DFT results

Calculations on substitutional Si on the Ga site near the a-SiO2/a-InGaZnO4 interface, model 2 (z = 4.2 Å into amorphous InGaZnO4, with z = 0 at interface 1) with HSE06 (remark: one site in one model; shallow levels aren't counted) yield a stable charge state q for any EF in the a-InGaZnO4 gap of 1 e.
With HISS, we obtain for interstitial H atom in the vicinity of the a-HfO2/a-InGaZnO4 interface (host a-InGaZnO4, depth from interface 2: 5.8 Å, bonded neighbors: 1 O at q = +1, 1 O at q = -1) (remark: one site in one model; shallow levels aren't counted) a stable charge state q for any EF in the a-InGaZnO4 gap of 1 e.
With HSE06, we obtain for tin substituting for gallium together with added fluorine near the amorphous Al2O3/amorphous InGaZnO4 interface (z = 6.9 Å into amorphous InGaZnO4, with z = 0 at interface 1) (remark: one site in one model; shallow levels aren't counted; includes a wider rearrangement of the stack) a stable charge state q for any EF in the a-InGaZnO4 gap of 0.00 e.